Calculated properties

wurtzite AlN, Ti_Al–Ca_Al complex, charge -1, spin 1/2, about Cs symmetry, nucleus: Ca with 5 N at 2.18 to 2.93 Å, part of the defect, 3.11 Å from the atom with the most spin by DD-PBE0 on HSE06 geometries (remark: the isotropic part lacks core polarization) → a_iso for calcium-43 0.18 MHz, anisotropic ⁴³Ca hyperfine constant b (A∥ = a + 2b) -0.20 MHz
alpha-Al2O3, Zr_Al–Ca_Al complex, charge +1, spin 1/2, about C1 symmetry, nucleus: Ca with 6 O at 2.06 to 2.40 Å, part of the defect, 4.08 Å from the atom with the most spin by r2SCAN on HSE06 geometries (remark: the isotropic part lacks core polarization) → a_iso for calcium-43 -10.5 MHz, anisotropic ⁴³Ca hyperfine constant b (A∥ = a + 2b) -3.77 MHz